Simulation summary

monoclinic TiWSiGe3 (C2, #5) | HSE06 | theoretical energy gap 0.00 eV
tetragonal Sn2ZnTm (P4/nmm, #129) | PBEsol+U | theoretical energy gap 0.00 eV
(010) orthorhombic BiInTe surface (Pnma, #62), film thickness 8.9 Å | LDA | theoretical energy gap 0.33 eV
ZnMg2Si, slab model of the (010) surface, about 8 Å thick, orientation given in the ordered crystal's axes, with calcium in place of the outermost magnesium | PBEsol | theoretical energy gap 0.00 eV